Computed values

the gas-phase dissociation CoF3⁻ → CoF2⁻ + F | ωB97M-V//ωB97X-D3(BJ) (remark: not checked against measurements) | dissociation energy at 0 K: 4.82 eV
Zn+Ta co-substituted GaN in the zinc blende structure (cation site fractions: Zn 33.3%, Ta 16.7%), σ = 0, single SQS configuration, Ga24Zn16Ta8N48 | r²SCAN (remark: not checked against measurements) | energy above the wurtzite phase: 34.8 meV per formula unit
amorphous InGaZnO4, O atom (bonded to 1 In and 3 Zn; 3.39 Å from the defect) at an O vacancy holding one H (charge +1; as H on metal; the missing O was bonded to 2 In, 1 Ga and 1 Zn; nearest metals In at 2.0 Å, Zn at 2.1 Å, Ga at 2.2 Å, In at 2.8 Å and Zn at 3.2 Å) | LAK on r2SCAN geometries (remark: such values missed their lab check; a learned potential made the glass) | C_Q(¹⁷O): 3.43 MHz
α-PdCl2(110), reaction Pd* + NH3(g) → Pd(NH3)* at a top Pd atom (originally bonded to 4 Cl), 1.55 nm² cell | RPBE//r2SCAN+rVV10 (remark: not checked against measurements) | energy change on ligand uptake: -0.44 eV
rearranged, initially bare β-Ga2O3(010) with 7.3 O/nm² each replaced by 2 F, reaction O(surface) + 2 HF(g) → 2 F(surface) + H2O(g), A = 1.37 nm² per surface cell | HSE06//r2SCAN+rVV10 (remark: not checked against measurements; a rebuilt layer, which a real surface needn't reach) | average ΔE of reaction over the coverage range from zero to the present coverage: -1.69 eV | avg. reaction energy, initial coverage 5.1 nm⁻², final coverage as stated: -1.17 eV
non-crystalline In–Ga–Zn oxide with [In]:[Ga]:[Zn] = 1:2:1, 16 non-hydroxyl O atoms (those within 4 Å of the defect) at an O vacancy holding two H (charge +2; as one H on metal and a hydroxyl; the missing O was bonded to 1 In, 2 Ga and 1 Zn; nearest metals Ga at 1.7 Å, Ga at 2.2 Å, In at 2.4 Å, Zn at 2.5 Å and Zn at 3.6 Å) | r²SCAN (remark: not checked against measurements; a learned potential made the glass; without the cell's charged background, about 0.2 eV higher per unit of positive charge) | average defect-induced change in the initial-state O 1s binding energy of the same atoms: 0.07 eV
dried a-SiO2 with strained, exposed Si atoms and 1.4 free OH groups per nm², C atom (bonded to 3 H and Si; C-Si 1.85 Å) of intact adsorbed SiMe2(NMe2)2, 0.69 nm⁻² coverage | PBEsol ΔSCF on r2SCAN+rVV10 geometries (remark: its lab check passed, but had no case like this; one small patch, and a learned potential made the glass; the surface is metastable, as it has a lower form) | C 1s core-level binding energy (CLBE, from the surface's pre-adsorption vacuum level, aligned to one measured peak): 290.75 eV
gas-phase dissociative ionization e⁻ + SiEt(OMe)2 → Si(OMe)2 + C2H5⁺ + 2 e⁻ | ωB97M-V//ωB97X-D3(BJ) (remark: not checked against measurements) | thermochemical threshold E_th(0 K): 9.37 eV
gas-phase dissociative electron attachment e⁻ + Ga(iPr) → Ga + iPr⁻ | B2GP-PLYP-D3(BJ)//ωB97X-D3(BJ) (remark: not checked against measurements) | thermochemical threshold E_th(0 K): 2.60 eV
beta-trisilicon tetranitride (P6_3/m), substitutional Fe on the Si site, charge 0, spin 2, about Cs symmetry, nucleus: N with 3 Si at 1.73 to 1.74 Å, 4.45 Å from the atom with the most spin | r2SCAN on HSE06 geometries (remark: the ground state is unsure) | quadrupolar coupling constant C_Q for nitrogen-14: -2.09 MHz | spin density integrated over the atom's Voronoi cell: -0.020 electrons
clean Cu(111), reaction Mo(NMe2)4 → Mo(NMe2)3* + NMe2* (Mo(NMe2)4 = tetrakis(dimethylamido)molybdenum), slab cell with a surface area of 0.88 nm² | RPBE//r2SCAN+rVV10 (remark: r2SCAN+rVV10 missed its lab check on barriers; crowded by its periodic images; the saddle may be that of another motion) | activation barrier from the adsorbed state: 0.45 eV | transition-state level, with the zero of energy at the separated reactants: 2.35 eV
amorphous In-Ga-Zn oxide (In:Ga:Zn = 10:1:1), In atom (neighbours O at 2.01, 2.10, 2.11 and 2.20 Å; H at 1.99 Å; nearest metal In at 3.06 Å; 1.99 Å from the defect) at an O vacancy holding two H (charge +2; as one H on metal and a hydroxyl; the missing O was bonded to 4 In; nearest metals In at 2.1 Å, In at 2.2 Å, In at 2.3 Å, In at 2.3 Å and In at 3.4 Å) | HSE06 ΔSCF on r2SCAN geometries (remark: not checked against measurements; a learned potential made the glass; without the cell's charged background, about 0.2 eV higher per unit of positive charge) | In 3d core-level binding energy shift relative to the In average in the defect-free film: 0.25 eV
an isolated pair of neutral Y and Te atoms, lowest electronic state found, relative to the separate atoms | scalar-relativistic LDA (remark: not checked against measurements) | interatomic potential at 1.4 Å: 52.61 eV | interatomic potential at 1.5 Å: 35.82 eV | interatomic potential at 1.6 Å: 23.82 eV | interatomic potential at 1.8 Å: 8.605 eV | interatomic potential at 2 Å: 0.678 eV | interatomic potential at 2.2 Å: -3.140 eV
monoclinic ZrO2 (P21/c), Si on Zr's site, charge -1, spin 1/2, about C1 symmetry, nucleus: O with 3 Zr at 2.08 to 2.18 Å, 2.69 Å from the atom with the most spin | PBEsol on HSE06 geometries | Fermi contact hyperfine coupling a_iso of ¹⁷O: -22.0 MHz | ¹⁷O anisotropic HFCC A_aniso (A∥ = A_iso + 2A_aniso): -2.93 MHz | e²qQ/h for ¹⁷O: 0.75 MHz | spin density integrated over the atom's Voronoi cell: 0.037 electrons
NH2(ads) on RuSi(110) (CsCl structure type), mixed Ru–Si termination, lateral cell area: 0.97 nm² | rev-vdW-DF2 | work function at a coverage of 14.4 per nm²: 3.16 eV | mean atoms-in-molecules (Bader) net charge per adsorbate at 14.4 per square nanometre: -0.61 e
GeCl4 adsorbed on bare anatase TiO2(101), coverage 0.86 per nm², reacted: split into GeCl3 (on O and Ti) and Cl (on Ti), 1 Ge-Cl bond opened | RPBE-D3//r2SCAN+rVV10 (remark: not checked against measurements; other products may be lower) | E_ads for reactive adsorption from the gas phase (negative if exothermic): -0.80 eV
gas-phase DI process e⁻ + Mo(CF3)F5 → 2e⁻ + MoF5⁺ + CF3 | ωB97M-V//ωB97X-D3(BJ) (remark: not checked against measurements) | thermochemical threshold E_th(0 K): 11.06 eV
hafnium diphosphide (HfP2) (Pnma), r2SCAN-optimized geometry with lattice parameters b < a < c | PBEsol + Boltzmann transport with a constant relaxation time (remark: the same calculation in r2SCAN missed its lab check on Hall coefficients for a constant mean free path; the mean Hall coefficient's sign depends on the scattering that is assumed; so anisotropic that a polycrystal's value can lie far from the mean) | ordinary R_H at 295 K (H ∥ a, low-field limit, negative if electron-like): 29.5 ×10⁻¹⁰ m³/C | ordinary low-field Hall coefficient R_H for B ∥ b at 295 K (negative for electrons): -38.0 ×10⁻¹⁰ m³/C | ordinary Hall coefficient R_0 in the low-field limit (T = 295 K, H ∥ c, negative for electrons): 0.550 ×10⁻¹⁰ m³/C | direction-averaged initial slope dρ_H/dB of the ordinary Hall resistivity at 295 K (negative if electron-like): -2.65 ×10⁻¹⁰ m³/C
gaseous Nb(OH)3⁻, doublet, anion of: trihydroxoniobium | ωB97X-D3(BJ) | Hirshfeld atomic charge of Nb: 0.07 e | minimum Hirshfeld fragment charge q(OH) of one hydroxo ligand: -0.38 e | highest sum of O and H Hirshfeld charges within one hydroxo ligand: -0.31 e | Hirshfeld N_α − N_β for the Nb atom: 0.94 | lowest spin population of any hydroxido ligand from Hirshfeld analysis: 0.00 | highest Hirshfeld spin population of any OH ligand: 0.02
zinc- and hafnium-codoped wurtzite GaN, with 16.7% and 16.7% of cation sites occupied, respectively, (0001) film, +2% biaxial strain, one Ga32Zn8Hf8N48 SQS | r²SCAN (remark: not checked against measurements) | k_t²: 12.4 %
SrAu2In2 (Pnma), r2SCAN-optimized geometry with lattice parameters b < a < c | LAK | ρλ along the a axis at constant λ: 24.2 ×10⁻¹⁶ Ω m² | ρ₀λ product along b (constant mean free path approximation): 14.7 ×10⁻¹⁶ Ω m² | c-axis ρ₀λ figure of merit in the constant-mean-free-path approximation: 28.7 ×10⁻¹⁶ Ω m² | product of bulk resistivity and electron mean free path ρ_0λ (constant λ, conductivity averaged over directions): 20.8 ×10⁻¹⁶ Ω m²
tetragonal P42/nmc Hf0.5Zr0.5O2 with Ni substituting 9.38% of the cation sites and charge-compensating vacancies on 4.69% of the O sites, σ = 0, single SQS configuration, Zr15Hf14Ni3O61 | r2SCAN+rVV10 (remark: the tetragonal cell is distorted, and is tetragonal only on average) | mass density: 7.967 g/cm3 | effective infrared-active mode frequency: 248 1/cm
amorphous HfO2 with 6.7 OH per 100 Å² of surface, reaction O-H* + HfCp(NMe2)3 → O-Hf(C5H5)(NMe2)2* + HNMe2 (HfCp(NMe2)3 = (cyclopentadienyl)tris(dimethylamido)hafnium) at a full inhibitor layer of bis(dimethylamino)dimethylsilane (bound by SiMe2(NMe2)2 + H* → SiC4H12N* + C2H7N; 1.7 per nm²), slab cell with a surface area of 1.19 nm² | r2SCAN+rVV10 (remark: one patch of a glass that a learned potential made) | atoms-in-molecules (AIM) charge of the reacting Hf atom at the transition state: 2.42 e | atoms-in-molecules (AIM) charge of the reacting N atom at the transition state: -1.21 e
B/P co-doped amorphous silica (3 B and 2 P per 14 Si, Si28B6P4O75 supercell), one HF molecule, static structure, most stable location in one simulation box, center-to-nearest-atom distance in undisturbed glass: 2.08 Å, shortest contact: H···O 1.31 Å | r2SCAN+rVV10 (remark: the glass is a bond-switching model; for the intact gas, which may also react with the glass) | highest harmonic frequency from the guest-only partial Hessian: 2170 1/cm | guest harm. vib. freq. (2nd highest, glass fixed): 1050 1/cm | 3rd highest harmonic vibrational wavenumber of the guest in the rigid glass: 1010 1/cm | guest harm. vib. freq. (4th highest, glass fixed): 410 1/cm | guest harm. vib. freq. (5th highest, glass fixed): 240 1/cm | guest harm. vib. freq. (6th highest, glass fixed): 180 1/cm
FE o-phase HfO2 (Pca2_1) containing clusters of adjacent substitutional La atoms (12.5% of cations) and compensating O vacancies (3.12% of O sites), 0 GPa, relaxed Hf28La4O62 supercell, single domain, 1-axis on the long axis, 3-axis on the polarization vector as defined from cubic fluorite | DFT-LDA (remark: not checked against measurements; the polar phase is strongly distorted) | stress-form piezoelectric constant (e31): -0.08 C/m2 | stress-form piezoelectric constant (e32): -1.81 C/m2 | stress-form piezoelectric constant (e15): 0.56 C/m2 | stress-form piezoelectric constant (e24): 3.43 C/m2
non-ferroelectric orthorhombic Hf0.5Zr0.5O2 with Pbcn symmetry, σ = 0, single SQS configuration, Hf16Zr16O64 | DFT-LDA | shortest pseudocubic lattice parameter: 4.946 Å | intermediate pseudocubic lattice constant: 5.132 Å | longest edge of the pseudocubic cell: 5.583 Å
Si(100)-(2×1) with a monolayer of hydrogen (one H on every dimerized Si), reaction Si-H* + SiMe3(NHSiMe3) → Si-SiMe3* + SiMe3(NH2) (ligand exchange on a hydrogen-ended surface), lateral cell size 1.18 nm² | r2SCAN+rVV10 (remark: its k-points omit Γ, so the gap may be too wide) | vacuum-referenced LUMO level of the slab after the step and desorption of any gaseous product: -3.25 eV
Rh (Fm-3m), (5 -1 1) surface, unreconstructed, vicinal to (100) | r2SCAN+rVV10 on rescaled PBEsol geometries (remark: not checked against measurements) | surface energy: 3.09 J/m²
cleavage of chlorine from surface-bound SiCl3I, with SiCl2I and Cl both staying adsorbed, on CoSi2(111) terminated by silicon | rev-vdW-DF2 (remark: not checked against measurements) | reaction energy with each species adsorbed separately: -0.92 eV
ceria (CeO2) (Fm-3m), Ge on Ce's site | r²SCAN (remark: this charge state isn't settled) | QTAIM charge of the Ge atom with the defect in the -2 charge state: 1.47 e
TiN(111), with a full layer of O in the places of the next N, and H on one O in three, C atom (in C6H20N3Sn, which has no bond to the surface; bonded to 3 H and N; one of 6 alike) of reacted Sn(NMe2)4 (split into C6H20N3Sn (with H2 from the slab, with no bond to the surface) and C2H7N (with H from the slab, with no bond to the surface)), coverage 1.08 per nm² | r2SCAN on r2SCAN+rVV10 geometries (remark: an idealized termination; other products may be lower; the hole is probably overscreened in this small cell) | C Bader charge (core-hole state, incl. hole charge): -0.81 e | increase in the adsorbate's Bader electron population with the core hole (an overestimate of the charge transfer): 0.31
reaction CN* → C* + N* on Ni/Si-terminated NiSi(010) (axes b < a < c) | harmonic transition-state theory on RPBE//rev-vdW-DF2 | log10(k_1/s⁻¹), forward step, T = 200 °C: -6.6 | log10(k_1/s⁻¹), forward step, T = 300 °C: -3.2 | log10(k_1/s⁻¹), forward step, T = 400 °C: -0.8 | log10 of the reverse reaction rate per site in s⁻¹ at unit coverages and 300 °C: -5.5